First-principles data

TiTaO$_{4}$(100) surface [I$\bar{4}$m2], 7.9 Å film by DFT (PBE) -> surface formation energy 0.71 J/m²
Y2SeTe2 [Amm2] by DFT-LDA -> G$_{VRH}$ 13.93 GPa, isotropic Young's modulus in the Voigt–Reuss–Hill (VRH) scheme 38.34 GPa, Voigt-Reuss-Hill Poisson ratio ν$_{VRH}$ 0.376, isotropic aggregate V$_{P}$ 3.728 km/s, polycrystalline transverse sound velocity 1.660 km/s, Debye temperature derived from elastic moduli 172.8 K
CrCdSTe [P3m1], (11-20) surface, 3.8 Å film by DFT (PBEsol) (remark: doubtful: the gap is so narrow that the bands may be crossed or inverted) -> calculated E$_{g}$ 0.02 eV
CoTa$_{3}$S$_{6}$ [P6$_{3}$22] by DFT (PBEsol) -> ΔH$_{f}$ -1.10 eV atom⁻¹